Calculated properties

- Bi2O(SeO4)2 (C2/m): r2SCAN average volume per atom 16.4 Å^3/atom
- V$_2$NbSe$_6$ (P-31m): r²SCAN+rVV10 (remark: the magnetic order is undecided) maximum local magnetic moment 1.49 μB, saturation magnetic polarisation J$_s$ 0.19 T, magnitude of the spin polarisation P at the Fermi energy 81 %
- WC-type WN: r2SCAN modulus of rigidity 175 GPa, Young's modulus 459 GPa [expt.: WN (phase not stated): Young's modulus = 390 GPa (single crystal)]
- Nb$_5$Hf (P-3m1), (11-20) facet: r²SCAN+rVV10 WF 4.62 eV
- HfGeBr6 (R3): r²SCAN with the gap of HSE06, with independent particles imaginary part of the film's refractive index at 193 nm 1.36, n (film, λ = 193 nm) 2.01
- ZnGeO$_3$ (Pca2$_1$): r2SCAN average volume per atom 9.4 Å^3/atom
- GaSiAsSe (P-3m1): PBEsol, with the gap widened to HSE06's optical dielectric constant ε$_∞$ with the gap opened to match HSE06 8.9, static dielectric constant ε$_0$ with a scissor correction to the HSE06 gap 10.6
- LiGaWMo2O8 (Cmc21): HSE06 average volume per atom 10.4 Å^3/atom